With DD-RSH-CAM, we obtain for Nb on Hf's site in Bi6HfO8(PO4)2 (C2) (remark: further charges may be stable) a donor level (0/+1) above Ev of 3.63 eV, a donor level (0/+1) below Ec of 1.34 eV, a transition level (-3/0) above Ev of 4.62 eV and a transition level (-3/0) below Ec of 0.36 eV.
With r2SCAN with HSE06 band edges, we obtain for Al on the Sc site (Al_Sc) in Sc₂(CN₂)₃ (R3̄c) a donor level (0/+1) above Ev of 0.62 eV and a donor level (0/+1) below Ec of 4.05 eV.
With r²SCAN, we obtain for an oxygen–lanthanum divacancy (V_O–V_La) in hexagonal La₂O₃ (P3̄m1) (remark: the host may rearrange around v_La–v_O(+2); a lower state of v_La–v_O(+2) may be missing; the host may rearrange around v_La–v_O(+1)) a double donor level (+1/+2) above Ev of 0.25 eV.
With r2SCAN with HSE06 band edges, we obtain for B on the N site (B_N) in AlN a transition level (+3/+4) above Ev of 1.19 eV, a transition level (+3/+4) below Ec of 4.41 eV, a donor level (0/+1) above Ev of 2.13 eV, a donor level (0/+1) below Ec of 3.47 eV, an acceptor level (-1/0) above Ev of 3.01 eV and an acceptor level (-1/0) below Ec of 2.59 eV.
With HSE, we obtain for Mg on Li's site in Li3HoSb2 (P-3m1) (site 2d at 1/3 2/3 0.15) (remark: 4f levels left out) a donor level (0/+1) above Ev of 0.14 eV and a donor level (0/+1) below Ec of 0.00 eV.
With HSE, we obtain for N on the C site adjacent to N on the C site (N_C–N_C) in 4H-SiC (P6₃mc) (remark: N_C–N_C(+1) may not be converged) a double donor level (+1/+2) above Ev of 2.77 eV, a double donor level (+1/+2) below Ec of 0.37 eV, a donor level (0/+1) above Ev of 2.88 eV and a donor level (0/+1) below Ec of 0.26 eV.
Calculations on a H interstitial defect (Hᵢ) in KTaS₅ (P2₁/c) with r2SCAN with HSE06 band edges yield a transition level (-1/+1) above Ev of 1.09 eV and a transition level (-1/+1) below Ec of 1.33 eV.
Calculations on Cr on the Zn site (Cr_Zn) in Sr₂ZnP₂ (Cmc2₁) with r2SCAN+rVV10 with HSE06 band edges yield a double donor level (+1/+2) above Ev of 0.09 eV, a double donor level (+1/+2) below Ec of 1.46 eV, a donor level (0/+1) above Ev of 0.38 eV, a donor level (0/+1) below Ec of 1.17 eV, an acceptor level (-1/0) above Ev of 0.76 eV and an acceptor level (-1/0) below Ec of 0.79 eV.
Calculations on Ag vacancy in Ag3AuSe2 (I4132) with r2SCAN with HSE06 band edges yield an acceptor level (-1/0) above Ev of 0.04 eV and an acceptor level (-1/0) below Ec of 0.85 eV.
Calculations on N on O's site next to a vacancy of O in monoclinic HfO2 (P21/c) with HSE (remark: the host may rearrange around N_O–v_O(+5)) yield a transition level (+4/+5) above Ev of 1.01 eV and a transition level (+4/+5) below Ec of 4.68 eV.
Calculations on B on the O site (B_O) in sinoite (Si₂ON₂) with r2SCAN with HSE06 band edges (remark: further charges may be stable) yield a transition level (+1/+3) above Ev of 0.94 eV, a transition level (+1/+3) below Ec of 5.67 eV, a donor level (0/+1) above Ev of 2.40 eV and a donor level (0/+1) below Ec of 4.20 eV.
Calculations on Hg vacancy in HgCd3Se4 (Pmn21) with HSE (remark: further charges may be stable) yield a transition level (0/+2) above Ev of 0.43 eV, a transition level (0/+2) below Ec of 0.70 eV, a transition level (-2/0) above Ev of 0.60 eV and a transition level (-2/0) below Ec of 0.54 eV.
With DD-RSH-CAM, we obtain for Li on the Mg site (Li_Mg) in MgB₂C₂ (Cmce) (8f site at (0, 0.22, 0.49)) an acceptor level (-1/0) above Ev of 0.06 eV and an acceptor level (-1/0) below Ec of 1.92 eV.
With DD-RSH-CAM, we obtain for a missing Te atom (V_Te) in SrCa₂Te₃ (Immm) (4j site at (0.5, 0, 0.17)) (remark: further charges may be stable) a double donor level (+1/+2) above Ev of 1.45 eV, a double donor level (+1/+2) below Ec of 1.31 eV, a donor level (0/+1) above Ev of 2.26 eV and a donor level (0/+1) below Ec of 0.51 eV.
Calculations on interstitial O (Oᵢ) in Bi₁₀O₁₂(SeO₄)₃ (C2) with HSE yield a donor level (0/+1) above Ev of 0.98 eV, a donor level (0/+1) below Ec of 2.93 eV, a transition level (-2/0) above Ev of 1.60 eV and a transition level (-2/0) below Ec of 2.31 eV.
With HSE, we obtain for N on O's site in Mg2SiO4 (P-3m1) (site 2d at 1/3 2/3 0.73) a donor level (0/+1) above Ev of 1.06 eV, a donor level (0/+1) below Ec of 5.61 eV, an acceptor level (-1/0) above Ev of 2.66 eV and an acceptor level (-1/0) below Ec of 4.01 eV.
With HSE, we obtain for Pr on the Ba site (Pr_Ba) in orthorhombic BaZn₂As₂ (remark: further charges may be stable; 4f levels left out) a donor level (0/+1) above Ev of 0.78 eV and a donor level (0/+1) below Ec of 0.00 eV.
Calculations on B on the S site (B_S) in SrB₂S₄ (P2₁/c) (Wyck. 4e, frac. coords [0.47, 0.2, 0.06]) with r2SCAN with HSE06 band edges (remark: further charges may be stable) yield a double acceptor level (-2/-1) above Ev of 2.81 eV and a double acceptor level (-2/-1) below Ec of 1.02 eV.
Calculations on a H interstitial defect (Hᵢ) in Ca₃InP₃ (Pnma) with HSE yield a transition level (-1/+1) above Ev of 1.16 eV and a transition level (-1/+1) below Ec of 0.51 eV.
Calculations on O vacancy in Ca2PtSnO6 (P21/c) (site 4e at 0.14 0.2 0.45) with DD-RSH-CAM yield a double donor level (+1/+2) above Ev of 0.85 eV, a double donor level (+1/+2) below Ec of 2.86 eV, a donor level (0/+1) above Ev of 1.93 eV, a donor level (0/+1) below Ec of 1.78 eV, an acceptor level (-1/0) above Ev of 3.21 eV and an acceptor level (-1/0) below Ec of 0.50 eV.
Calculations on Mg on the Al site (Mg_Al) in theta-Al₂O₃ with PBE0 yield a donor level (0/+1) above Ev of 0.56 eV and an acceptor level (-1/0) above Ev of 0.95 eV. Experiment gives Al2O3 (sapphire, R-3c) a defect level above the valence band of 0.7 eV (single crystal, for Mg, 220 to 300 K, acceptor, thermal energy to free trapped hole, compensated crystals after UV excitation, thermal recombination kinetics).
Calculations on Si vacancy in Ag2HgSiS4 (Pmn21) with HSE (remark: further charges may be stable) yield a transition level (0/+2) above Ev of 0.90 eV, a transition level (0/+2) below Ec of 0.76 eV, a transition level (-2/0) above Ev of 1.16 eV, a transition level (-2/0) below Ec of 0.50 eV, a triple acceptor level (-3/-2) above Ev of 1.56 eV and a triple acceptor level (-3/-2) below Ec of 0.10 eV.
With DD-RSH-CAM, we obtain for Nb on the Ti site (Nb_Ti) in Lu₂Ti₄O₁₁ (C2/c) (8f site at (0.03, 0.48, 0.4)) a donor level (0/+1) above Ev of 4.67 eV, a donor level (0/+1) below Ec of 1.34 eV, an acceptor level (-1/0) above Ev of 5.56 eV and an acceptor level (-1/0) below Ec of 0.45 eV.
With HSE, we obtain for O on the F site (O_F) in BaTiF₆ (R3̄m) a triple donor level (+2/+3) above Ev of 0.51 eV, a triple donor level (+2/+3) below Ec of 6.20 eV, a double donor level (+1/+2) above Ev of 1.34 eV, a double donor level (+1/+2) below Ec of 5.37 eV, a donor level (0/+1) above Ev of 2.03 eV and a donor level (0/+1) below Ec of 4.68 eV.
Calculations on Cl on O's site in delafossite AgScO2 (R-3m) with r2SCAN with HSE06 band edges (remark: further charges may be stable) yield a transition level (-1/+1) above Ev of 3.05 eV and a transition level (-1/+1) below Ec of 0.46 eV.
Calculations on a H interstitial defect (Hᵢ) in TeSe₅ (C2) with HSE yield a transition level (-1/+1) above Ev of 0.78 eV and a transition level (-1/+1) below Ec of 0.60 eV.
Calculations on S on Se's site in Ag2B2SeS3 (C2) with HSE (remark: further charges may be stable) yield a transition level (-2/0) above Ev of 2.48 eV and a transition level (-2/0) below Ec of 0.27 eV.
With r2SCAN+rVV10 with HSE06 band edges, we obtain for Sn on the In site (Sn_In) in Ca₃In₂As₄ (Pnnm) a donor level (0/+1) above Ev of 0.85 eV and a donor level (0/+1) below Ec of 0.02 eV.
With r2SCAN with HSE06 band edges, we obtain for a missing Mg atom (V_Mg) in SrLaMgTaO₆ (Pc) a double acceptor level (-2/-1) above Ev of 1.29 eV and a double acceptor level (-2/-1) below Ec of 4.51 eV.
With DD-RSH-CAM, we obtain for K on La's site in KLaTe2 (R-3m) (remark: further charges may be stable) a transition level (-2/0) above Ev of 0.66 eV and a transition level (-2/0) below Ec of 1.89 eV.
Calculations on a missing Te atom (V_Te) in SrTe₃O₈ (P4₂/m) with HSE yield a double acceptor level (-2/-1) above Ev of 1.55 eV, a double acceptor level (-2/-1) below Ec of 2.17 eV, a transition level (-4/-2) above Ev of 1.66 eV and a transition level (-4/-2) below Ec of 2.06 eV.
Calculations on vanadium on the La site in La₂O₂Se (P3̄m1) with r2SCAN with HSE06 band edges yield a double acceptor level (-2/-1) above Ev of 3.01 eV and a double acceptor level (-2/-1) below Ec of 0.37 eV.